Boltzmann equation in r2SCAN+U gives Co3Cu13Mg6O26RhSb3 [C2, no. 5] a mean relative phonon linewidth at room temperature (BTE, r2SCAN+U) of 0.99 %, an average lattice thermal conductivity at room temperature from the Boltzmann transport equation with r2SCAN+U of 18.51 W m-1 K-1 and a mean phonon thermal conductivity κph at room temperature and 50 nm grain size calculated using r2SCAN with a Hubbard U correction of 6.8 W m-1 K-1.

Boltzmann equation in r2SCAN+U gives Mo2O3 (dimolybdenum trioxide) [R-3c, no. 167] (temperature: 300, grain: 20) a mean relative phonon linewidth at room temperature (BTE, r2SCAN+U) of 0.80 % and a proportion of κ_lat due to intermode phonon tunnelling at room temperature (Boltzmann transport, r²SCAN+U) of 0.76 %.

Boltzmann equation in r2SCAN+U gives AlCrH2O4 [Pm, no. 6] (temperature: 300, grain: 20) a mean relative phonon linewidth at room temperature (BTE, r2SCAN+U) of 0.57 % and a proportion of κ_lat due to intermode phonon tunnelling at room temperature (Boltzmann transport, r²SCAN+U) of 0.61 %.

Boltzmann equation in r2SCAN+U gives MgNiO2 [Imma, no. 74] a mean relative phonon linewidth at room temperature (BTE, r2SCAN+U) of 1.03 %.

Boltzmann equation in r2SCAN+U predicts that MnO4Ti [Cmmm, no. 65] (temperature: 300) has a mean relative phonon linewidth at room temperature (BTE, r2SCAN+U) of 1.86 % and a proportion of κ_lat due to intermode phonon tunnelling at room temperature (Boltzmann transport, r²SCAN+U) of 1.74 %.

Boltzmann equation in r2SCAN+U predicts that MnNi3O4 [Pm-3m, no. 221] (temperature: 300, grain: 20) has a mean relative phonon linewidth at room temperature (BTE, r2SCAN+U) of 2.26 % and a proportion of κ_lat due to intermode phonon tunnelling at room temperature (Boltzmann transport, r²SCAN+U) of 1.96 %.

Boltzmann equation in r2SCAN+U gives InMoO3 [R3c, no. 161] (temperature: 300) a mean relative phonon linewidth at room temperature (BTE, r2SCAN+U) of 1.23 % and a proportion of κ_lat due to intermode phonon tunnelling at room temperature (Boltzmann transport, r²SCAN+U) of 1.36 %.

Boltzmann equation in r2SCAN+U gives Cu2K2O9Se3 [C2/m, no. 12] (temperature: 300) a mean relative phonon linewidth at room temperature (BTE, r2SCAN+U) of 4.80 % and a proportion of κ_lat due to intermode phonon tunnelling at room temperature (Boltzmann transport, r²SCAN+U) of 31.00 %.

Boltzmann equation in r2SCAN+U gives AlBe3CuO5 [R3m, no. 160] (temperature: 300) a mean relative phonon linewidth at room temperature (BTE, r2SCAN+U) of 0.40 % and a proportion of κ_lat due to intermode phonon tunnelling at room temperature (Boltzmann transport, r²SCAN+U) of 0.21 %.

Boltzmann equation in r2SCAN+U gives F6FeMg2 [P4_2/mnm, no. 136] (temperature: 300) a mean relative phonon linewidth at room temperature (BTE, r2SCAN+U) of 1.63 % and a proportion of κ_lat due to intermode phonon tunnelling at room temperature (Boltzmann transport, r²SCAN+U) of 6.88 %.

Boltzmann equation in r2SCAN+U predicts that Cr2Ni2O9Ti2 [P-3c1, no. 165] (temperature: 300) has a mean relative phonon linewidth at room temperature (BTE, r2SCAN+U) of 1.78 % and a proportion of κ_lat due to intermode phonon tunnelling at room temperature (Boltzmann transport, r²SCAN+U) of 6.26 %.

Boltzmann equation in r2SCAN+U predicts that Ba2FeO6W [I4/mmm, no. 139] (temperature: 300) has a mean relative phonon linewidth at room temperature (BTE, r2SCAN+U) of 2.07 % and a proportion of κ_lat due to intermode phonon tunnelling at room temperature (Boltzmann transport, r²SCAN+U) of 6.19 %.

Boltzmann equation in r2SCAN+U gives MnNi2O4 [Cmmm, no. 65] (temperature: 300) a mean relative phonon linewidth at room temperature (BTE, r2SCAN+U) of 1.41 % and a proportion of κ_lat due to intermode phonon tunnelling at room temperature (Boltzmann transport, r²SCAN+U) of 1.51 %.

Boltzmann equation in r2SCAN+U gives VO (vanadium(II) oxide) [P6_3/mmc, no. 194] (temperature: 300) a mean relative phonon linewidth at room temperature (BTE, r2SCAN+U) of 0.69 % and a proportion of κ_lat due to intermode phonon tunnelling at room temperature (Boltzmann transport, r²SCAN+U) of 0.20 %.

Boltzmann equation in r2SCAN+U predicts that MoO4W [Cmmm, no. 65] (temperature: 300) has a mean relative phonon linewidth at room temperature (BTE, r2SCAN+U) of 0.85 % and a proportion of κ_lat due to intermode phonon tunnelling at room temperature (Boltzmann transport, r²SCAN+U) of 0.53 %.

Boltzmann equation in r2SCAN+U gives CrNaNiO8P2 [Cm, no. 8] (temperature: 300) a mean relative phonon linewidth at room temperature (BTE, r2SCAN+U) of 2.38 % and a proportion of κ_lat due to intermode phonon tunnelling at room temperature (Boltzmann transport, r²SCAN+U) of 8.91 %.

Boltzmann equation in r2SCAN+U predicts that BaCs4KNi6O12 [P-1, no. 2] (temperature: 300) has a mean relative phonon linewidth at room temperature (BTE, r2SCAN+U) of 2.05 % and a proportion of κ_lat due to intermode phonon tunnelling at room temperature (Boltzmann transport, r²SCAN+U) of 30.62 %.

Boltzmann equation in r2SCAN+U+rVV10 gives spinel nickel orthogermanate (temperature: 300) a mean relative phonon linewidth at room temperature (BTE, r2SCAN+U) of 0.87 % and a proportion of κ_lat due to intermode phonon tunnelling at room temperature (Boltzmann transport, r²SCAN+U) of 1.44 %.

Boltzmann equation in r2SCAN+U gives Cs2Cu3O3Tl [I-4, no. 82] (temperature: 300) a mean relative phonon linewidth at room temperature (BTE, r2SCAN+U) of 9.40 %.

Boltzmann equation in r2SCAN+U gives B2NiO6Si [R-3, no. 148] (temperature: 300) a mean relative phonon linewidth at room temperature (BTE, r2SCAN+U) of 0.77 % and a proportion of κ_lat due to intermode phonon tunnelling at room temperature (Boltzmann transport, r²SCAN+U) of 1.37 %.

Boltzmann equation in r2SCAN+U gives CdNiO4Pt [P4_122, no. 91] (temperature: 300, grain: 50) a mean relative phonon linewidth at room temperature (BTE, r2SCAN+U) of 0.94 % and a proportion of κ_lat due to intermode phonon tunnelling at room temperature (Boltzmann transport, r²SCAN+U) of 1.86 %.

Boltzmann equation in r2SCAN+U gives B2MnNiO6 [R-3, no. 148] (temperature: 300) a mean relative phonon linewidth at room temperature (BTE, r2SCAN+U) of 0.80 % and a proportion of κ_lat due to intermode phonon tunnelling at room temperature (Boltzmann transport, r²SCAN+U) of 1.00 %.

Boltzmann equation in r2SCAN+U gives Mg3MnO4 [R-3m, no. 166] (temperature: 300) a mean relative phonon linewidth at room temperature (BTE, r2SCAN+U) of 1.36 % and a proportion of κ_lat due to intermode phonon tunnelling at room temperature (Boltzmann transport, r²SCAN+U) of 3.07 %.

Boltzmann equation in r2SCAN+U gives HfO3V [R3c, no. 161] (temperature: 300) a mean relative phonon linewidth at room temperature (BTE, r2SCAN+U) of 1.20 % and a proportion of κ_lat due to intermode phonon tunnelling at room temperature (Boltzmann transport, r²SCAN+U) of 1.00 %.